Simulation summary

| formula | case | functional | remark | net atomic charge on Kr (Bader) [e] | max. glass-atom displacement [angstrom] | deformation energy of the glass [eV] |
|---|---|---|---|---|---|---|
| amorphous Ta2O5 | one Kr atom, at one cell's bottleneck, in a ring of 6 Ta and 6 O atoms, centred 1.67 Å from the nearest atom of the undisturbed glass, closest contact Kr to O 2.55 Å, at the transition state | r2SCAN+rVV10 | a learned potential made the glass; bonds of the glass change; the energy may include a settling of the glass | 0.05 | 1.02 | 1.99 |